Simulation summary

| Crystal | Space group | Theory | Result | experiment |
|---|---|---|---|---|
| Ti$_7$W$_6$O$_{30}$ | P3 | r2SCAN | calculated density 6.01 g cm⁻³; energy relative to the most stable decomposition products 74 meV atom⁻¹; E$_{coh}$ 6.58 eV/atom; electronic density of states at the Fermi level N(E$_F$) 0.22 per eV per atom | - |
| BaCa$_7$Sn$_4$Se$_{16}$ | C2/m | HSEsol | calculated density 4.41 g cm⁻³ | - |
| Mg$_8$GaIr$_7$F$_{48}$ | R$\bar{3}$ | r2SCAN | calculated density 5.27 g cm⁻³; energy relative to the most stable decomposition products 4 meV atom⁻¹; E$_{coh}$ 4.25 eV/atom; electronic density of states at the Fermi level N(E$_F$) 0.34 per eV per atom | - |
| Ti$_2$SnO$_6$ | P$\bar{3}$1m | r2SCAN | calculated density 5.32 g cm⁻³; energy relative to the most stable decomposition products 45 meV atom⁻¹; E$_{coh}$ 6.07 eV/atom | - |
| Na$_2$CuTaSe$_4$ | Fddd | r2SCAN | calculated density 4.71 g cm⁻³; energy relative to the most stable decomposition products 63 meV atom⁻¹; E$_{coh}$ 3.95 eV/atom | - |
| Lu2Mn2O7 | Fd-3m | r2SCAN | calculated density 8.08 g cm⁻³; energy relative to the most stable decomposition products -81 meV atom⁻¹; E$_{coh}$ 6.11 eV/atom | - |
| ZnGaON | Pmn2$_1$ | r2SCAN+rVV10 | calculated density 5.96 g cm⁻³; E$_{coh}$ 4.28 eV/atom | - |
| Ca$_3$Pd$_3$In | Cmcm | r2SCAN | calculated density 5.65 g cm⁻³; energy relative to the most stable decomposition products 22 meV atom⁻¹; E$_{coh}$ 3.71 eV/atom; electronic density of states at the Fermi level N(E$_F$) 0.44 per eV per atom | - |
| orthorhombic GeSe | - | optB86b-vdW | calculated density 5.41 g cm⁻³; energy relative to the most stable decomposition products 6 meV atom⁻¹ | density 5.56 g/cm³ (orthorhombic) |
| HfMo2O8 | C2/m | optB86b-vdW | calculated density 5.11 g cm⁻³; energy relative to the most stable decomposition products 16 meV atom⁻¹ | - |
| Sr$_3$InAs$_3$ | Cmce | r2SCAN | calculated density 4.66 g cm⁻³; energy relative to the most stable decomposition products 42 meV atom⁻¹; E$_{coh}$ 3.51 eV/atom | - |
| YPdAu$_2$ | Pmmn | r2SCAN | calculated density 13.00 g cm⁻³; energy relative to the most stable decomposition products 3 meV atom⁻¹; E$_{coh}$ 4.58 eV/atom; electronic density of states at the Fermi level N(E$_F$) 0.34 per eV per atom | - |